Al3B3N3SbP2 in P31m
functional: SCAN
calculated electronic band gap: 0.9 eV

NbLuN2 in P63/mmc
functional: SCAN+rVV10
calculated electronic band gap: 0.2 eV

Pb4SSeTe2 in P4/mmm
functional: HSE06
calculated electronic band gap: 0.5 eV

In4B3P3As4 in R3m, at 4.5 GPa
functional: PBEsol
calculated electronic band gap: 0.0 eV